HSE06 run on GeHf2C2Sn (space group I-4m2) finished: DOS within ~0.2 eV of EF = 0.310 states/eV per atom
r2SCAN run on Cu1 Ge4 Lu2 Rh1 (space group Amm2), uniaxially strained by -1% along [010] finished: distance from Lu to its farthest first-shell neighbor = 3.440 Å, strain averaged over the two transverse directions = 0.308 %
HSE06 run on La2Au6Al (space group P-3m1), +0.8% uniaxial strain along [0001] finished: DOS within ~0.2 eV of EF = 0.365 states/eV per atom, ΔE vs. the undeformed cell = 0.304 meV/atom, uniaxial stress σ (positive in tension) = 0.506 GPa
HSE12s run on Al2 C2 Mo1 Nb3 (space group P3m1) finished: frequency of the lowest Γ-point optical mode (negative values denote imaginary frequencies) = 87.55 cm⁻¹
PBEsol run on As1 Bi1 Hg3 Na2 Rb1 (space group P3m1) finished: atomic volume = 30.0 Å^3/atom
r2SCAN run on Mg2 O8 Sb2 Sr1 (space group P-3), fixed SrMg2P2O8 cell (remark: doubtful) finished: orientationally averaged effective hole mass (harmonic average) = 5.041 m0
r2SCAN run on Cd3 Mg2 S3 Se2 (space group Imm2), uniaxially strained by -1% along [001] finished: orientationally averaged effective hole mass (harmonic average) = 0.543 m0, ΔE vs. the undeformed cell = 0.225 meV/atom, uniaxial stress σ (positive in tension) = -0.241 GPa
PBEsol run on Ni4 Pt3 (space group R3) finished: shear sound speed (polycrystalline) = 2.411 km s⁻¹, Debye temperature ΘD from the average sound velocity = 346.3 K
PBEsol run on CaO (space group Pm-3m), at 4 GPa finished: orientationally averaged effective hole mass (harmonic average) = 0.681 m0
LDA run on Ag3 Co2 Cu2 (space group C2/m) finished: theoretical band gap = 0.00 eV
r2SCAN run on Mn7 Nb6 (space group R-3m) finished: theoretical band gap = 0.00 eV
HSE06 run on Rb1 Se2 Yb1 (space group R-3m), (0001) biaxial strain, ε = +0.5% (remark: doubtful: two programs disagree under PBEsol) finished: atomic volume = 29.8 Å^3/atom
r2SCAN run on Si2AsP (space group Amm2), on the lattice of Ge2AsP finished: average nearest-neighbor distance ⟨dNN⟩ = 2.407 Å, avg. NN distance at the Si site (5 neighbors) = 2.568 Å
N12 run on coesite (SiO2), ε_biax = +1.6% in the (010) plane, all other strains zero finished: me* = 0.51 m0; vs experiment: SiO2 (amorphous): electron mass = 0.5 m_e (film, tunnelling effective mass, thermally grown thin oxide, Fowler-Nordheim tunnelling)
TM run on Ca1 O6 P1 Pd1 (space group P312) (remark: doubtful: the average over energy may be far from the value at the Fermi level itself, and can even change the other way) finished: DOS within ~0.2 eV of EF = 0.683 states/eV per atom
r²SCAN+rVV10 run on Cl1 N1 (space group Fm-3m) finished: atomic volume = 12.2 Å^3/atom
LDA run on Co4 Ir3 Rh1 (space group P4mm) finished: enthalpy of formation = 0.05 eV/atom
HSE06 run on Fe1 Pb1 Sn1 (space group Ima2), ferromagnetic finished: total magnetic moment per atom = 0.91 μB per atom
PBEsol run on In3AlAs2Sb2 (space group P-4m2), +1.2% uniaxial strain along [100] finished: theoretical band gap = 0.00 eV
PET-OMat-S (machine-learned potential) run on UPt4Au (space group F-43m) finished: atomic volume = 17.8 Å^3/atom
r2SCAN run on C2 Se1 Sn1 Ta4 (space group P-6m2), uniaxially strained by +1.5% along [1-100] finished: DOS within ~0.2 eV of EF = 0.350 states/eV per atom, uniaxial stress σ (positive in tension) = 2.377 GPa
PBEsol+D3(BJ) run on LiCd2GaS4 (space group I-4), +4.5% biaxial strain in the (001) plane, other dimensions held finished: me* = 0.20 m0
HSE06 run on Mg2 N3 Ta1 (space group C2/c), uniaxially strained by +1.5% along [010] finished: atomic volume = 12.3 Å^3/atom
HSE06 run on Fe4 Si3 Ti1 (space group P4/mmm), ε_biax = +2% in the (001) plane, all other strains zero finished: theoretical direct gap Eg,dir = 1.048 eV